Ni5GaP in P4/mmm; MACE-MPA-0 (machine-learned potential); Hill shear modulus 71.80 GPa; polycrystalline Young's modulus (Hill) 189.8 GPa; elastic stiffness c11 243.4 GPa; elastic stiffness c12 138.9 GPa; elastic stiffness c13 146.8 GPa; elastic stiffness c33 248.0 GPa